Simulation summary

AlAg2CaS4 (I-42m, No. 121) | rMS-RPBEl | density of states within about 0.4 eV of the Fermi energy 0.250 states/eV per atom
orthorhombic Cu2GeSe3, Sn_Se (next to 2 Cu and 2 Ge), 1 in 15 | PBEsol (remark: doubtful: it relaxed to a cell whose proportions differ from the given one's by over 8%) | density of states within about 0.4 eV of the Fermi energy 0.243 states/eV per atom
CrHfAs2 (P-3m1), Zr substituting for Hf, 1 in 8 | r²SCAN | density of states within about 0.4 eV of the Fermi energy 0.418 states/eV per atom | cell spin magnetic moment 0.001 μB | largest on-site spin moment 3.175 μB
GaCuMg4 (C2/c, No. 15), Cu_Ga^0, 24-atom cell | r²SCAN | density of states within about 0.4 eV of the Fermi energy 0.352 states/eV per atom
Ni3MgB (Pm-3m, No. 221), Ni_Mg^0, 35-atom cell | mBEEF (remark: doubtful: the average over energy may be far from the value at the Fermi level itself, and can even change the other way) | density of states within about 0.4 eV of the Fermi energy 0.631 states/eV per atom
Cr3Nb2Si (P63/mmc, No. 194), V_Cr^0, 36-atom cell | HSEsol | density of states within about 0.4 eV of the Fermi energy 0.465 states/eV per atom
Pd3Mg4 (R-3, No. 148), H_i^0, 28-atom cell | v2-sregTM | density of states within about 0.4 eV of the Fermi energy 0.366 states/eV per atom
AlTa5Si2 (Fmmm, No. 69), In_Al, 1 in 4 | rMS-RPBEl | density of states within about 0.4 eV of the Fermi energy 0.292 states/eV per atom
CaNbBi2O8 (Cmmm) | HSE06 | density of states within about 0.4 eV of the Fermi energy 0.129 states/eV per atom
AlAg3La (I4mm, No. 107), Sn_Al, 1 in 5 | optB86b-vdW | density of states within about 0.4 eV of the Fermi energy 0.657 states/eV per atom
NbSi (P213), neutral H interstitial, 32-atom cell | TM | density of states within about 0.4 eV of the Fermi energy 0.444 states/eV per atom
PdTe (R-3m, No. 166), V_Te^0, 28-atom cell | r²SCAN | density of states within about 0.4 eV of the Fermi energy 0.502 states/eV per atom
MoScMgO4 (Imma, No. 74) | HSE06 | density of states within about 0.4 eV of the Fermi energy 0.235 states/eV per atom
IrMn2Hf3 (P4/mmm, No. 123), Mo_Hf (next to 6 Hf and 8 Mn), 8.33% Mo | SCAN+rVV10 | density of states within about 0.4 eV of the Fermi energy 0.528 states/eV per atom | cell spin magnetic moment 0.000 μB | largest on-site spin moment 0.000 μB
Ga4Ti8CN3 (P-3m1, No. 164), Al_Ga (site 1 of 2), 8.33% Al | LDA | density of states within about 0.4 eV of the Fermi energy 0.431 states/eV per atom
Cu2CaO3 (Pmmn, No. 59), Pd_Ca, 1 in 8 | PBEsol | density of states within about 0.4 eV of the Fermi energy 0.334 states/eV per atom
SnNi9Hf2 (P4/mmm, No. 123), V_Sn^0, 48-atom cell | PBEsol | density of states within about 0.4 eV of the Fermi energy 0.840 states/eV per atom
B2 W0.5Mo0.5 (Pm-3m, No. 221) | r2SCAN+rVV10 | density of states within about 0.4 eV of the Fermi energy 0.487 states/eV per atom
Fe3Mg2P (R-3m, No. 166), V_Fe^0, 24-atom cell | r²SCAN (remark: not the ground state) | density of states within about 0.4 eV of the Fermi energy 0.630 states/eV per atom | degree of spin polarisation around EF -38.96 % | cell spin magnetic moment 23.17 μB | largest on-site spin moment 2.411 μB
HgFr2F6 (Fm-3m, No. 225), V_Fr^0, 36-atom cell | r²SCAN (remark: doubtful: the average over energy may be far from the value at the Fermi level itself, and can even change the other way) | density of states within about 0.4 eV of the Fermi energy 0.635 states/eV per atom
W2NbC3 (P-6m2, No. 187), S_C (next to 6 W), 1 in 12 | optB88-vdW | density of states within about 0.4 eV of the Fermi energy 0.323 states/eV per atom
BaCaLa (P4/nmm), neutral Ca-on-La antisite, 24-atom cell | r²SCAN | density of states within about 0.4 eV of the Fermi energy 1.455 states/eV per atom
Zn2Mg2Sr (I4/mmm, No. 139), Sr_Zn^0, 25-atom cell | r2SCAN+SOC | density of states within about 0.4 eV of the Fermi energy 0.557 states/eV per atom
In3Mg4 (P63/m, No. 176), Si_In, 16.7% Si | PBEsol | density of states within about 0.4 eV of the Fermi energy 0.427 states/eV per atom
Zr4O (Pm-3m, No. 221), S_O, 1 in 7 | BEEF-vdW | density of states within about 0.4 eV of the Fermi energy 0.849 states/eV per atom
AuLaGe (P-6m2, No. 187), As_Ge, 1 in 12 | r2SCAN+SOC | density of states within about 0.4 eV of the Fermi energy 0.523 states/eV per atom
Ni8LaCa3 (R3m, No. 160), V_Ni^0 (site 2 of 4), 36-atom cell | PBEsol | density of states within about 0.4 eV of the Fermi energy 0.766 states/eV per atom
GaAu2BaSi (P4/nmm, No. 129) | PBEsol | density of states within about 0.4 eV of the Fermi energy 0.497 states/eV per atom
Pb2Sn3HgTe6 (P-1), neutral Te vacancy (next to 2 Hg, 1 Pb and 3 Sn), 36-atom cell | r²SCAN | density of states within about 0.4 eV of the Fermi energy 0.281 states/eV per atom
Pt5Cu4 (P1), Au substituting for Cu (site 1 of 4), 1 in 16 | WC | density of states within about 0.4 eV of the Fermi energy 0.831 states/eV per atom
Hf5S3Se5Te2 (P3m1), neutral S-on-Se antisite (site 5 of 5), 45-atom cell | r2SCAN+D3(BJ) | density of states within about 0.4 eV of the Fermi energy 0.204 states/eV per atom
ordered LaIn0.5Ga0.5 (P4/mmm, No. 123), Cu_Ga, 1 in 8 | r²SCAN | density of states within about 0.4 eV of the Fermi energy 0.644 states/eV per atom